Calculated properties

- β-Si<sub>3</sub>N<sub>4</sub>(0001) (NH<sub>2</sub>: 6.0 nm⁻², NH: 6.0 nm⁻²), band of the skeletal bend at Si bonded to C, N and two O (mixed with the skeletal bend at C bonded to two C and Si; skeletal bend at CH bonded to two C; the 2nd highest in wavenumber of 3 such; one mode per cell) at the reacting site after the step N-H* + SiPh(OMe)3 → N-SiPh(OMe)2* + MeOH, slab model with a cell area of 1.5 nm²: rev-vdW-DF2 (remark: not checked against measurements; the product may have lower forms; less sure, as it couples to atoms that were held) absolute IR intensity A per cell (E-field perpendicular to the surface) 17 km/mol
- p(2×2) asymmetric-dimer phase of bare Si(100), band of the Si-Cl stretch of Cl bonded to Si (one mode per cell) at the reacting site after the step SiMe3Cl → SiMe3* + Cl*, slab model with a cell area of 1.2 nm²: DFT-PBEsol (remark: not checked against measurements; the product may have lower forms; rough, from few k-points) IR intensity per cell summed over both in-plane directions 23 km/mol
- p(2×2) asymmetric-dimer phase of bare Ge(100), band of the antisymmetric deformation of CH3 bonded to N (4 modes per cell) at the reacting site after the step SiMe3(NMe2) → SiMe3* + NMe2*, slab model with a cell area of 1.3 nm²: DFT-PBEsol (remark: not checked against measurements; the product may have lower forms) absolute IR intensity A per cell (E-field perpendicular to the surface) 5.7 km/mol
- a-SiO<sub>2</sub> with 4.1 surface OH sites per nm², band of the bend of OH bonded to Si (mixed with the motion of the slab's own bonds; Si-O stretch of OH bonded to Si; the 2nd highest in wavenumber of 3 such; one mode per cell) at the reacting site before the step O-H* + SiMe2(NMe2)2 → O-SiMe(NMe2)2* + CH4, slab model with a cell area of 1.5 nm²: rev-vdW-DF2 (remark: not checked against measurements; one small patch, and a learned potential made the glass; less sure, as it couples to atoms that were held) absolute IR intensity A per cell (E-field perpendicular to the surface) 62 km/mol
- a-InGaZnO<sub>4</sub> with 6.9 surface OH sites per nm², band of the Al-O stretch of OH bonded to Al and In (one mode per cell) at the reacting site before the step O-H* + O-AlCl2* → (O)2AlCl* + HCl (earlier: AlCl3 monomer binds at O-H and loses Cl as HCl), slab model with a cell area of 1.2 nm²: rev-vdW-DF2 (remark: not checked against measurements; one small patch, and a learned potential made the glass; other bonds also changed, which the equation doesn't show) absolute IR intensity A per cell (E-field perpendicular to the surface) 42 km/mol
- adsorbate-free GaAs(110), band of the antisymmetric N-C stretch of CH3 bonded to N (one mode per cell) at the reacting site after the step SiMe3(NMe2) → SiMe3* + NMe2*, slab model with a cell area of 1.4 nm²: rev-vdW-DF2 (remark: not checked against measurements; the product may have lower forms) absolute IR intensity A per cell (E-field perpendicular to the surface) 0.3 km/mol
- adsorbate-free Cu(111), band of the bend of CH bonded to two C (mixed with the bend of CH bonded to two C and Cu; the 7th highest in wavenumber of 8 such; one mode per cell) at the reacting site after the step aniline → NHPh* + H* (aniline dissociates at a bond to H), slab model with a cell area of 0.9 nm²: r²SCAN+rVV10 (remark: not checked against measurements; the product may have lower forms) absolute IR intensity A per cell (E-field perpendicular to the surface) 0.1 km/mol
- adsorbate-free Ru(0001), band of the in-plane vibration of H bonded to three Ru (2 modes per cell) at the reacting site after the step Pt(MeCp)Me3 → C9H15Pt* + H* (Pt(MeCp)Me3 dissociates at a C-H bond of the ring's methyl), slab model with a cell area of 1.0 nm²: rev-vdW-DF2 (remark: not checked against measurements; the product may have lower forms) absolute IR intensity A per cell (E-field perpendicular to the surface) 3.9 km/mol